Computed values

* Mo2WRu3Ni6 [#12], -3.6% biaxial strain in the (001) plane, other dimensions held: PET-OMat-S (machine-learned potential) (remark: without LO-TO splitting) maximum zone-center phonon frequency (no LO-TO splitting) 305 cm^-1
* Cu4As [#87], +1.2% uniaxial strain along [110]: PET-OMAD-S (machine-learned potential) (remark: without LO-TO splitting) maximum zone-center phonon frequency (no LO-TO splitting) 197 cm^-1